Computed values

SiH2Cl2* dissociation into SiHCl2* and H* on Si-terminated NiSi2(111) with 15.6 preadsorbed Ni atoms per nm², 1.15 nm² cell by rev-vdW-DF2 (remark: this method missed its lab check on clean surfaces' barriers; an adsorbed state may be short-lived; it may split as it lands; the top lies below the separated reactants or products) → activation energy from the adsorbed reactant 0.08 eV
diamond cubic Si (Fd-3m, #227), sodium in an interstitial position adjacent to substitutional gold, in its lowest form at each charge by DFT-r2SCAN → charge-state -1 relaxation volume, Fermi level pinned to the valence band edge 17.3 Å3, relaxation volume in charge state -1 with the Fermi level at the conduction band minimum 20.1 Å3, minimum dE_f/dε over defect orientations for biaxial tensile strain in the (001) plane, q = -1, E_F at the VBM -133 meV/%, maximum dE_f/dε over defect orientations for biaxial tensile strain in the (001) plane, q = -1, E_F at the VBM -130 meV/%, strain derivative of the defect formation energy for uniaxial stress along [110] (tensile strain positive), charge state -1, E_F at the VBM, minimum over defect orientations -94 meV/%, formation energy change per unit tensile strain under [110] uniaxial stress, highest value over orientations, q = -1, E_F at the valence band maximum -31 meV/%
bare m-ZrO2(001) surface, ordered monolayer of the amine C12H27N (R-NH2 → RNH2*, R = dodecyl), 2.48 molecules per nm², 2 per cell by rev-vdW-DF2 (remark: this kind of calculation missed its lab check; such tilts were far too large; includes a rearrangement of the surface) → average tail tilt angle from the surface normal 63.5 °
hydroxylated β-Ga2O3(010), with 5.8 terminal OH and 5.8 bridging OH per nm², band of the Ga-O stretch of OH bonded to Ga (mixed with the antisymmetric Ga-O stretch of OH bonded to two Ga; the 3rd highest in wavenumber of 3 such; 2 modes per cell), 1.4 nm² cell by DFT-PBEsol → average length of the stretching bonds 1.927 angstrom